DFT results

We ran r²SCAN on a Cu substitutional on Ge (site 2 of 2) in ordered CoGe0.5Si0.5 (space group R3) (1 in 8) (remark: doubtful) and found that its a-axis length is 6.308 Å, its c-axis length is 15.74 Å, its avg. dopant–NN distance (13 neighbors) is 2.595 Å and its change in cell volume per atom is 0.530 %.

When Sb1 Zn1 Zr4 (space group P4/mcc) is calculated with r²SCAN, the a-axis length is 6.731 Å, the c-axis length is 5.683 Å, the ρ is 7.121 g/cc, the mean nearest-neighbour distance is 2.852 Å and the minimum nearest-neighbour distance is 2.842 Å.

When an Al substitutional on Si in barium thiosilicate (space group Ama2) (1 in 4) is calculated with r²SCAN, the a-axis length is 10.14 Å, the length of lattice vector b is 10.69 Å, the c-axis length is 7.423 Å, the avg. dopant–NN distance (4 neighbors) is 2.264 Å and the change in cell volume per atom is 0.392 %.

When As1 Ga4 N2 P1 (space group Pm) is calculated with r²SCAN, the a-axis length is 5.916 Å, the length of lattice vector b is 3.539 Å and the c-axis length is 6.165 Å.

We ran r²SCAN on AgCuIn4 (space group Cccm) and found that its a-axis length is 5.496 Å, its length of lattice vector b is 9.605 Å and its c-axis length is 9.527 Å.

When Pd6 Sb1 Sc1 (space group P4/mmm) is calculated with r²SCAN, the a-axis length is 5.627 Å and the c-axis length is 4.019 Å.

We ran GGA-PBEsol on an Er substitutional on Sn in ordered Si0.5Ge0.25Sn0.25 (space group P-4m2) (1 in 8) and found that its a-axis length is 4.047 Å, its c-axis length is 5.943 Å, its avg. dopant–NN distance (4 neighbors) is 2.726 Å and its change in cell volume per atom is 1.296 %.

We ran HSE on Ge1 O8 Ti1 Zr2 (space group P2) and found that its a-axis length is 5.425 Å, its length of lattice vector b is 5.450 Å and its c-axis length is 5.724 Å.

We ran HSE on Se substituting for Te (next to 2 Hg and 2 Zn) in CdHgZn2Te4 (space group P-4m2) (12.5% Se) and found that its a-axis length is 4.445 Å, its c-axis length is 12.66 Å, its avg. dopant–NN distance (4 neighbors) is 2.614 Å and its change in cell volume per atom is -2.447 %.

When Ba1 Co1 Ga6 (space group P4/mmm) is calculated with r²SCAN, the a-axis length is 4.306 Å.

We ran r²SCAN on a B substitutional on C in C1 Ge3 Si4 (space group P3m1) (1 in 4) and found that its a-axis length is 3.701 Å, its c-axis length is 12.49 Å, its mean distance between the dopant and the closest atom is 2.023 Å and its change in cell volume per atom is 0.371 %.

We ran r²SCAN on N4 W1 Zn3 (space group I-42m) and found that its a-axis length is 4.615 Å and its c-axis length is 9.114 Å.

When stannite Cu2CdSiTe4 is calculated with r²SCAN, the a-axis length is 6.147 Å and the c-axis length is 11.86 Å. As measured, it has a = 6.11 Å (tetragonal).

When Ni substituting for Al (site 4 of 5) in In3Al5P8 (space group R3m) (1 in 20) is calculated with r²SCAN, the a-axis length is 3.979 Å, the c-axis length is 78.07 Å, the avg. dopant–NN distance (4 neighbors) is 2.327 Å and the change in cell volume per atom is -0.458 %.

When N5 Zr4 (space group C2/m) is calculated with r²SCAN, the a-axis length is 10.78 Å, the length of lattice vector b is 3.224 Å, the c-axis length is 8.120 Å, the ρ is 6.073 g/cc, the mean nearest-neighbour distance is 2.157 Å and the interaxial angle β in the conventional cell is 122.6 degrees.

When Cu5 Ru1 (space group C2/m) is calculated with r²SCAN, the a-axis length is 8.557 Å, the length of lattice vector b is 2.502 Å and the c-axis length is 7.389 Å.

When a Zn substitutional on Ga (12-fold site) in Ga5 La1 Rh1 (space group P4/mmm) (1 in 20) is calculated with r²SCAN, the a-axis length is 4.403 Å, the c-axis length is 7.014 Å, the avg. dopant–NN distance (12 neighbors) is 3.095 Å and the change in cell volume per atom is -0.081 %.

We ran r²SCAN on Ca2 Pb1 Sr1 Te4 (space group P2/m) and found that its a-axis length is 7.964 Å, its length of lattice vector b is 4.597 Å and its c-axis length is 7.994 Å.

When a Fe substitutional on Co (6-fold site) in Co9 La1 Mg2 (space group R-3m) (11.1% Fe) is calculated with GGA-PBEsol, the a-axis length is 4.862 Å, the c-axis length is 23.45 Å, the avg. dopant–NN distance (6 neighbors) is 2.380 Å and the change in cell volume per atom is 0.534 %.

When Al17 As9 Ga9 P18 Pb1 (space group Imm2) is calculated with GGA-PBEsol, the a-axis length is 11.76 Å, the length of lattice vector b is 11.79 Å and the c-axis length is 16.69 Å.

When a Ga substitutional on Zn in As1 La2 O2 Sb1 Zn2 (space group P4mm) (12.5% Ga) is calculated with r²SCAN, the a-axis length is 4.191 Å, the c-axis length is 9.265 Å, the avg. dopant–NN distance (8 neighbors) is 2.834 Å and the change in cell volume per atom is 0.525 %.

When an ultrathin sheet of Hf2 Nb1 Te6 is calculated with r²SCAN, the a-axis length is 3.891 Å, the length of lattice vector b is 20.26 Å and the z_max − z_min of the atomic positions is 3.562 Å.

When molybdenum dioxide (space group Fm-3m) is calculated with r²SCAN, the a-axis length is 4.924 Å.

We ran r²SCAN on Cu1 Ni2 (space group I41/amd) and found that its a-axis length is 3.503 Å, its c-axis length is 21.08 Å, its ρ is 9.290 g/cc, its mean nearest-neighbour distance is 2.462 Å and its minimum nearest-neighbour distance is 2.456 Å.